## cyclo[CCHCHCHCHCH](ads) + O(ads) → cyclo[CCCHCHCHCH](ads) + OH(ads) on Ru(10-15)
RPBE//rev-vdW-DF2 results
remark: not checked against measurements
reaction energy (each species adsorbed separately): 0.37 eV

## the reaction CH3N(CH2)CH3* + O* → CH3N(CH2)CH2* + OH* on Mo(110)
rev-vdW-DF2 results
remark: not checked against measurements
reaction energy (each species adsorbed separately): 0.61 eV